Simulation summary

Ga2SnTe in I-42d was studied in AMSET without the carriers' screening of phonons (r2SCAN's bands fitted to HSE06's, with spin-orbit coupling), where its AMSET-predicted Seebeck coefficient α at n_h = 10¹⁹ cm⁻³ and T = 900 K equals 393 uV/K, its hole POP scattering rate at 900 K (undoped crystal) equals 32.6 per ps, its fraction of hole scattering due to polar phonons in the pure crystal at 900 K equals 77 % and its electrical conductivity σ computed with AMSET for 10¹⁹ cm⁻³ hole doping at 900 K equals 126 S/cm.

AgMg2GaSe4 in Pmn2_1 (temperature: 900, bands: hse06, carriers: holes, doping: 19) was studied in AMSET without the carriers' screening of phonons (r2SCAN's bands fitted to HSE06's, with spin-orbit coupling), where its AMSET-predicted Seebeck coefficient α at n_h = 10¹⁹ cm⁻³ and T = 900 K equals 498 uV/K, its p-type PF_max (AMSET, 900 K) equals 2.7 μW/(cm K²), its p-type PF_max (AMSET, best axis, 900 K) equals 3.0 μW/(cm K²), its ratio of the maximum p-type power factor along the best axis to the worst-axis power factor at the same carrier concentration (AMSET, 900 K) equals 1.4 and its maximum p-type thermoelectric figure of merit at 900 K (assumed κ_L) equals 0.22.

CuHg2AlTe4 in I-4 (temperature: 900, bands: hse06, carriers: holes, doping: 19) was studied in AMSET without the carriers' screening of phonons (r2SCAN's bands fitted to HSE06's, with spin-orbit coupling), where its AMSET-predicted Seebeck coefficient α at n_h = 10¹⁹ cm⁻³ and T = 900 K equals 412 uV/K, its p-type PF_max (AMSET, 900 K) equals 17.5 μW/(cm K²), its p-type PF_max (AMSET, best axis, 900 K) equals 17.6 μW/(cm K²), its ratio of the maximum p-type power factor along the best axis to the worst-axis power factor at the same carrier concentration (AMSET, 900 K) equals 1.0 and its maximum p-type thermoelectric figure of merit at 900 K (assumed κ_L) equals 0.89.

Within AMSET without the carriers' screening of phonons (r2SCAN's bands fitted to HSE06's, with spin-orbit coupling), zinc-blende cadmium sulfide in F-43m (temperature: 900, bands: hse06, carriers: holes, doping: 19) is found to have an AMSET-predicted Seebeck coefficient α at n_h = 10¹⁹ cm⁻³ and T = 900 K of 546 uV/K, a p-type PF_max (AMSET, 900 K) of 20.1 μW/(cm K²), a p-type PF_max (AMSET, best axis, 900 K) of 20.1 μW/(cm K²), a ratio of the maximum p-type power factor along the best axis to the worst-axis power factor at the same carrier concentration (AMSET, 900 K) of 1.0 and a maximum p-type thermoelectric figure of merit at 900 K (assumed κ_L) of 0.96.